Formula, System, Theory, Remark, Result
(101)-oriented α-cristobalite SiO₂ with surface concentrations of 2.4 × 10¹⁴ OSi(CH3)3/cm² and 2.4 × 10¹⁴ OH/cm², "Cl atom (bonded to Ga; one of 3 alike) of intact adsorbed GaCl3, coverage 0.61 per nm²", r2SCAN ΔSCF on r2SCAN+rVV10 geometries, "its lab check passed, but had no case like this; one of several forms of this termination", "core-level Cl 2p3/2 binding energy (from the vacuum level of the adsorbate-free surface, calibrated to one measured line) 204.24 eV"
bare TiN(100), "Cl atom (bonded to Ti of the surface; one of 2 alike) of the adsorbed product of the step TiCl3* → TiCl2* + Cl* (earlier: TiCl4 dissociates at its bond to Cl), coverage 0.86 per nm²", RPBE ΔSCF on r2SCAN+rVV10 geometries, "its lab check passed, but had no case like this; the product may have lower forms", "core-level Cl 2p3/2 binding energy (from the Fermi level, calibrated to one measured line) 197.94 eV"
monoclinic HfO₂(1̄11) hydroxylated to 2.3 bridged and 2.3 terminal OH groups/nm², "Cl atom (bonded to Hf of the surface; accepting an H bond from O) of reacted SiMeCl3 (split into CH3Cl2Si (on Hf and O) and Cl (on Hf)), coverage 0.76 per nm²", r2SCAN ΔSCF on r2SCAN+rVV10 geometries, "its lab check passed, but had no case like this; other products may be lower", "core-level Cl 2p3/2 binding energy (from the vacuum level of the adsorbate-free surface, calibrated to one measured line) 202.88 eV"
clean surface of Al₂O₃ in the amorphous phase, "Cl atom (in BCl2; bonded to B, and to Al of the surface) of reacted BCl3 (split into BCl2 (on Al and O) and Cl (on Al)), coverage 0.90 per nm²", r2SCAN ΔSCF on r2SCAN+rVV10 geometries, "its lab check passed, but had no case like this; one small patch, and a learned potential made the glass; other products may be lower", "core-level Cl 2p3/2 binding energy (from the vacuum level of the adsorbate-free surface, calibrated to one measured line) 205.84 eV"